Calculated properties

pristine TiN(100), reaction [C4H6O2]H* + RuO4 → [C4H6O2]ORuO2(OH)* at a full inhibitor layer of butanoic acid (bound by nPrCOOH → C4H7O2* + ½ H2; 5.6 per nm²), 1.78 nm² cell, gas at 10 Pa / transition-state theory on r²SCAN+rVV10 (remark: not checked against measurements; an unconfirmed saddle; each molecule is taken to wait as the bound ion; the adsorbed precursor is ionized, so this holds only at about one per cell; with estimated vibrations) / Arrhenius activation energy referenced to the adsorbed state at 250 °C 1.33 eV / log10 of the prefactor of the reaction from the adsorbed state in s⁻¹ at 250 °C 10.8 / log10 of the rate constant from the adsorbed state in s⁻¹ at 250 °C -2.1 / log10 of forward reaction events per site per second at 250 °C, disregarding the reverse reaction -2.3
hydroxylated hexagonal La2O3(0001), with 10.0 OH per nm², reaction [C6H6N]* + MoCl5 → Cl* + [C6H6N]MoCl4 at a full inhibitor layer of aniline (bound by aniline + OH* → C6H6N* + H2O; 3.3 per nm²), less one molecule per cell,, 1.20 nm² cell, gas at 10 Pa / transition-state theory on optB88-vdW//r²SCAN+rVV10 (remark: not checked against measurements; in the adsorbed product the ligand only bridges to the surface; the adsorbed precursor is ionized, so this holds only at about one per cell; the slab has a lower form; the surface has many forms, and lower ones may exist; with estimated vibrations) / log10 of the net rate per site in s⁻¹ at 250 °C, for this reaction in the absence of competing ones 4.1 / log10 of the net rate per site in s⁻¹ at 400 °C, for this reaction in the absence of competing ones 4.1 / log10 of the net rate per site in s⁻¹ at 550 °C, for this reaction in the absence of competing ones 4.0
bare Ru(0001) slab, reaction [C2H3O2]* + Ru(PhEt)(Et-chd) → [C2H3O2]Ru(PhEt)* + Et-chd (Ru(PhEt)(Et-chd) = (1-ethyl-1,4-cyclohexadiene)(ethylbenzene)ruthenium) at a full inhibitor layer of acetic acid (bound by AcOH → C2H3O2* + ½ H2; 7.6 per nm²), less one molecule per cell,, 1.57 nm² cell, gas at 10 Pa / transition-state theory on r²SCAN+rVV10 (remark: not checked against measurements; from a constrained structure, not a true saddle; with estimated vibrations) / log10 of the net rate per site in s⁻¹ at 150 °C, for this reaction in the absence of competing ones -20.7 / log10 of the net rate per site in s⁻¹ at 250 °C, for this reaction in the absence of competing ones -16.8 / log10 of the net rate per site in s⁻¹ at 350 °C, for this reaction in the absence of competing ones -14.1
wurtzite-structure (B4) CoO(0001) with 5.7 bridging OH per nm², standing in for the native oxide of cobalt, trimethoxy(propyl)silane adsorbed, 1.40 nm² cell / optB88-vdW//r²SCAN+rVV10 (remark: not checked against measurements; includes a rearrangement of the surface; this method nearly closes the oxide's gap) / molecular ΔE_ads (negative for binding) -1.43 eV
bare W(110) slab, reaction Al(iBu)3 → C12H26Al* + H* (by C-H scission; Al(iBu)3 = triisobutylaluminium) at a full inhibitor layer of (dimethylamino)trimethylsilane (bound by SiMe3(NMe2) → SiC5H14N* + ½ H2; 2.0 per nm²), 1.48 nm² cell, gas at 10 Pa / transition-state theory on rev-vdW-DF2//r²SCAN+rVV10 (remark: not checked against measurements; assumes that the H is carried off; the inhibitors move aside, over an unknown barrier; with estimated vibrations) / log10 of the net rate per site in s⁻¹ at 150 °C, for this reaction in the absence of competing ones -12.7 / log10 of the net rate per site in s⁻¹ at 250 °C, for this reaction in the absence of competing ones -11.0 / log10 of the net rate per site in s⁻¹ at 350 °C, for this reaction in the absence of competing ones -9.8
α-cristobalite SiO2(101) with 4.9 single silanols per nm², reaction O-H* + HfCp(NMe2)3 → O-Hf(NMe2)3* + CpH (with further changes of bonds; HfCp(NMe2)3 = (cyclopentadienyl)tris(dimethylamido)hafnium), 1.63 nm² cell / r²SCAN+rVV10 / dTS(H–C) of the bond formed in the reaction 1.38 angstrom / dTS(Hf–O) of the bond formed in the reaction 2.22 angstrom / dTS(O–H) of the bond cleaved in the reaction 1.28 angstrom / lower bound on the imaginary frequency of the transition state 976 cm⁻¹
amorphous HfO2 at 6.7 OH·nm⁻² bearing the O-Ru(EtCp)* species left when Ru(EtCp)(dmpd) reacts with O-H* and loses its dmpd ligand as Hdmpd, reaction Ru(EtCp)* + H2 → RuH(EtCp)* + H* (with that H on an atom that held the fragment), 1.19 nm² cell / rev-vdW-DF2//r²SCAN+rVV10 (remark: not checked against measurements; an approximate top, which may be no true saddle; one patch of a glass that a learned potential made; the reference surface relaxed to a lower form) / ETS relative to the separated reactants 0.46 eV
bare Cu(111) slab, reaction [C5H7O2]* + Ru(tmm)(CO)3 → [C5H7O2]Ru(tmm)(CO)2* + CO (Ru(tmm)(CO)3 = tricarbonyl(trimethylenemethane)ruthenium) at a full inhibitor layer of acetylacetone (enol) (bound by Hacac → C5H7O2* + ½ H2; 2.7 per nm²), 1.48 nm² cell, gas at 10 Pa / transition-state theory on rev-vdW-DF2//r²SCAN+rVV10 (remark: not checked against measurements; from a constrained structure, not a true saddle; the final products' energy is unknown; with estimated vibrations) / log10 of the net rate per site in s⁻¹ at 150 °C, for this reaction in the absence of competing ones -22.1 / log10 of the net rate per site in s⁻¹ at 250 °C, for this reaction in the absence of competing ones -18.1 / log10 of the net rate per site in s⁻¹ at 350 °C, for this reaction in the absence of competing ones -15.3
Si0.5Ge0.5(100) carrying OH on the Si and H on the Ge of each dimer, alternately on either side of the row, reaction O-H* + MoCl5 → O-MoCl4* + HCl at a full inhibitor layer of (dimethylamino)trimethylsilane (bound by SiMe3(NMe2) + H* → SiC3H9* + C2H7N; 3.3 per nm²), less one molecule per cell,, 1.22 nm² cell, gas at 10 Pa / transition-state theory on rev-vdW-DF2//r²SCAN+rVV10 (remark: not checked against measurements; an electron may have moved between the precursor and the surface; one random arrangement of the alloy; with estimated vibrations) / log10 of the net rate per site in s⁻¹ at 250 °C, for this reaction in the absence of competing ones -0.4 / log10 of the net rate per site in s⁻¹ at 400 °C, for this reaction in the absence of competing ones -0.5 / log10 of the net rate per site in s⁻¹ at 550 °C, for this reaction in the absence of competing ones -0.6
a-Si3N4 with 4.3 NH2/nm² and 4.3 NH/nm², tris(acetylacetonato)iridium adsorbed, 2.33 nm² cell / transition-state theory on r²SCAN+rVV10 (remark: not checked against measurements; one patch of a glass that a learned potential made; the slab has a lower form) / Ea(molecular desorption, 250 °C) in the Arrhenius rate law 0.96 eV / log10 of the pre-exponential factor for molecular desorption in s⁻¹ at 250 °C 19.2 / log10 of the molecular desorption rate constant in s⁻¹ at 150 °C 7.7 / log10 of the molecular desorption rate constant in s⁻¹ at 250 °C 10.0 / log10 of the molecular desorption rate constant in s⁻¹ at 350 °C 11.4 / log10 of the molecular desorption rate constant in s⁻¹ at 450 °C 12.5
hydroxylated monoclinic ZrO2(-111), with 4.5 bridging OH per nm², reaction Ru(acac)3 → RuC15H21O6* (in which its C bonds to the surface's O; Ru(acac)3 = tris(acetylacetonato)ruthenium), 1.33 nm² cell / rev-vdW-DF2//r²SCAN+rVV10 (remark: r2SCAN+rVV10 missed its lab check on barriers; a lower, reacted state exists; crowded by its periodic images) / reaction barrier from the adsorbed state 0.66 eV
bare Co(0001) slab, reaction C4H10O3P* + H2O → BuPO3H2 + OH* at a full inhibitor layer of butylphosphonic acid (bound by BuPO3H2 → PC4H10O3* + ½ H2; 5.4 per nm²), 1.47 nm² cell / r²SCAN+rVV10 (remark: this method missed its lab check on layers' densities and losses; a structure isn't fully relaxed) / reaction energy from the separated reactants to the adsorbed products 0.04 eV / net reaction energy with reactants and products at infinite separation 1.37 eV / energy required to desorb the gaseous product 1.33 eV